r2SCAN predicts that Zr8C2N in C2/m has an unscreened Drude plasma frequency ħω_p of 2.60 eV, a minimum unscreened plasma energy over polarizations of 2.28 eV, a lowest plasmon energy ħω_pl of 16.60 eV, an opaque-surface solar absorptance α_sol of 46 %, a luminous transmittance T_lum for a 10 nm thin film of 28 % and a width of the photon-energy range with hyperbolic dispersion of 0.00 eV.
r2SCAN+rVV10 predicts that C₂₂H₁₆N₂ in P-1 has a nearest-neighbour C–H distance of 1.08 angstrom, a first-neighbor distance r(C–C) of 1.21 angstrom and a nearest-neighbour C–N distance of 1.34 angstrom.
r2SCAN gives Ti₆GeBi₂ in P-62m (remark: metallic, and in good metals electrons carry most of the heat) a bulk modulus divided by modulus of rigidity of 2.27, a speed of longitudinal sound waves of 4.86 km/s, a shear sound velocity of 2.56 km/s, a vm of 2.86 km/s, a Debye temperature of 320 K and a minimum lattice thermal conductivity of 0.78 W/(m K).
r2SCAN gives LaTa₂Co₉ in R-3m an occupation n_3d per Co atom of 7.7 and a normalized first moment of the occupied Co 3d projected density of states about EF of -2.66 eV.
r2SCAN gives CaRh₄Ge₂ in P4₂/mnm a principal EFG component Vzz at the Ge site of 6.93 ×10²¹ V/m², a η of the EFG at Ge of 0.21, a magnitude of CQ(Ge) of 32.9 MHz and a highest nuclear quadrupole resonance frequency of germanium of 5.45 MHz.
r2SCAN+rVV10 gives MgTe in Fm-3m a ΔHf of -1.0 eV/atom. As measured, MgTe (phase not stated) has a formation enthalpy of -209.3 kJ/mol (298.15 K).
r2SCAN gives Sr₃EuIrO₆ in R-3c an E(VB) − E(VB−1) in the spin channel of the valence-band maximum of 0.00 eV.
r2SCAN+rVV10 predicts that Y₂N in R-3m has an interband part of Im ε(ω) at a photon energy of 0.5 eV of 23, an interband part of Im ε(ω) at a photon energy of 0.75 eV of 29, an interband part of Im ε(ω) at a photon energy of 1 eV of 18, an interband part of Im ε(ω) at a photon energy of 1.25 eV of 14, an interband part of Im ε(ω) at a photon energy of 1.5 eV of 13 and an interband part of Im ε(ω) at a photon energy of 2 eV of 7.5.
r2SCAN predicts that CaLa₃Ag₄ in P4/mmm has a real part ε1 of the complex permittivity for 633 nm light of -2.9 and an ε2 at 633 nm of 11.
r2SCAN predicts that Cu₁₁Ga in Cmmm has a Cu 3d contribution to N(EF) in states per eV per Cu atom of 0.11, a Ga 4s contribution to N(EF) in states per eV per Ga atom of 0.12 and a Ga 4p contribution to N(EF) in states per eV per Ga atom of 0.47.
r2SCAN+rVV10 shifted to the HSE06 gap predicts that C₈H₁₀FeN₄O₆S₂ in P-1 has a direct-transition absorption onset at α = 1 × 10⁴ cm⁻¹ of 3.93 eV, a calculated absorption threshold measured from the band-gap energy of 0.60 eV, a direct-transition absorption onset at α = 10 × 10⁴ cm⁻¹ of 5.20 eV, an α at 589 nm (direct transitions only) of 0.00 per μm and a η_max of an ideal 0.5 μm thick solar cell (direct transitions only) of 0.3 %.
r2SCAN predicts that Ca2Pd5Cu2Ge in P4/mbm has a volume of 17 Å^3/atom.
r2SCAN gives Zr2AuZn in P4/mmm a Zr 4d contribution to N(EF) in states per eV per Zr atom of 1.40, an Au 5d contribution to N(EF) in states per eV per Au atom of 0.15 and a Zn 3d contribution to N(EF) in states per eV per Zn atom of 0.025.
r2SCAN gives ScMgCuAu in F-43m a ΔHf of -0.5 eV/atom.
r2SCAN predicts that PdAg₂Au in P4/mmm has a D(EF) with spin-orbit interaction of 0.28 per eV per atom.
r2SCAN+rVV10 gives ordered Cs₀.₅K₀.₅Cl in R-3m a magnitude of CQ(K) of 1.06 MHz, a highest nuclear quadrupole resonance frequency of potassium of 0.531 MHz, a principal EFG component Vzz at the Cl site of -0.067 ×10²¹ V/m², a η of the EFG at Cl of 0.00, a magnitude of CQ(Cl) of 0.133 MHz and a highest nuclear quadrupole resonance frequency of chlorine of 0.066 MHz.